DFT results

According to r2SCAN+rVV10, the reaction Si-C + HBr → Si-Br + H-C of one molecule with one Si-C bond in SiOCN glass (H atomic fraction 11%, model stoichiometry Si40O40N18C10H14) (lowest-lying among such bonds considered) (remark: this method missed its lab check on reaction energies; the glass is a bond-switching model) has a reaction energy relative to the gas-phase molecule and the pristine glass (negative = exothermic) of -2.68 eV. At the r2SCAN+rVV10 level, the band of the antisymmetric Mo-Cl stretch of Cl bonded to Mo (one mode per cell) at the reacting site before the step O-MoCl4* + N2H4 → O-MoCl3(NHNH2)* + HCl (earlier: MoCl5 binds at O-H and loses Cl as HCl) on α-cristobalite SiO2(101) with a single-silanol density of 4.9 nm⁻² (supercell cross-section 1.6 nm²) (remark: such values missed their lab check in r2SCAN+rVV10) shows a harmonic frequency of 433 1/cm and a harmonic wavenumber with deuterium substituted for hydrogen of 434 1/cm. According to r2SCAN on HSE06 geometries, Ti(Hf)–H(i) in HfO2 in Pca2_1, orthorhombic (charge -2, spin 1/2, about C1 symmetry, nucleus: O with 1 Ti at 2.12 Å and 3 Hf at 2.13 to 2.23 Å, 2.12 Å from the atom with the most spin) (remark: the electron may be partly the host's own; in a test radical the isotropic part was over 25% off the all-electron value) has an a_iso(¹⁷O) of 0.96 MHz and an anisotropic part b of the ¹⁷O hyperfine interaction (A∥ = a_iso + 2b) of -1.92 MHz. At the HSE06 level, the Li(Ca) defect in CaF2 in Fm-3m, cubic shows a nearest-neighbour distance dNN of Li (neighbour: F), charge +1 of 2.02 Å and a Li dopant offset from the lattice site at q = +1 of 0.69 Å. According to DD-RSH-CAM, the Ru(i) defect in luzonite-type Ga0.75Al0.25As (chemically ordered alloy) (remark: a lower state may be missing; less sure for a partly filled d or f shell; a charge may not be stable; this method missed its lab check) has an E(2+/+) - E_VBM of 0.29 eV and an E_CBM - E(2+/+) of 1.60 eV. According to PBEsol ΔSCF on r2SCAN+rVV10 geometries, a surface Ti atom (bonded to H and 8 Si; level with the adsorbate-free surface's top heavy atom) beside intact adsorbed SiH(NMe2)3 on clean C54-TiSi2(001) (adsorbate coverage of 0.64 per nm²) (remark: its lab check passed, but had no case like this; the thin slab distorts; the surface is metastable, as it has a lower form) has a Ti 2p3/2 relative binding energy (substrate line set to zero) of 0.43 eV. At the HSE06-D3//r2SCAN+rVV10 level, HNMe2 adsorbed on fluorinated bixbyite In2O3(111), with 10.1 F per nm² (coverage 0.56 per nm², intact) (remark: not checked against measurements; one of several forms of this termination) shows an E_slab+ads − E_slab − E_ads,free of -1.75 eV. At the HSE06 ΔSCF on r2SCAN+rVV10 geometries level, an N atom (in C11H25HfN3; bonded to 2 C and Hf) of reacted HfCp(NMe2)3 (turned into C11H25HfN3 (with H2 from the slab, on O)) on (010)-oriented β-Ga2O3 with a hydroxylated surface (terminal OH: 5.8 × 10¹⁴ cm⁻², bridging OH: 5.8 × 10¹⁴ cm⁻²) (adsorbate coverage of 0.73 per nm²) (remark: its lab check passed, but had no case like this; other products may be lower) shows a N 1s binding energy (referenced to the vacuum level of the adsorbate-free surface, calibrated to one measured line) of 403.12 eV. According to RPBE//rev-vdW-DF2, CH2CHCH2* → CH2CHCH* + H* on Pt(111) (remark: not checked against measurements) has a ΔEr (each adsorbed species calculated separately) of 0.25 eV. According to r2SCAN + one-dimensional multiphonon theory with HSE06 coupling, Au on Mg's site in MgO in Fm-3m (net spin 1 μB at charge 0 and 0 μB at charge -1) (remark: from an extrapolated curve; other routes probably dominate; such values missed their lab check badly, and real capture can be far faster) has a direct NMP hole capture cross section, 300 K, charge state -1 of 9.3e-23 cm². At the HSE06 level, a regular Si atom (as a self-trapping site) near the interface of amorphous SiO2 on amorphous InGaZnO4 (model 2) (layer: amorphous SiO2, distance from interface 2: 6.1 Å, bonded atoms: 4 O) (remark: one site in one model; shallow levels aren't counted) shows a Fermi-level-independent charge state in the band gap of amorphous InGaZnO4 of 0.00 e. At the r2SCAN level, a Ga atom (bonded to 4 O; 3.51 Å from the defect) at interstitial H (charge -1; as a hydroxyl; nearest metals Zn at 2.4 Å, Zn at 2.4 Å, Zn at 2.4 Å, Zn at 2.7 Å and Ga at 2.9 Å) in amorphous Ga-Zn oxide (Ga:Zn = 1:2) (remark: not checked against measurements; a learned potential made the glass; it may ionize in a larger cell; metals trap two of the electrons, and in HSE06 such forms are almost never as stable as charge +1; includes a lasting rearrangement of the glass; without the cell's charged background, about 0.2 eV higher per unit of positive charge; with the core hole its sign may differ) shows an initial-state ΔBE(Ga 1s) vs. the Ga mean in the defect-free film of -0.17 eV and a defect-induced initial-state shift in the Ga 1s binding energy of the same atom of 0.03 eV.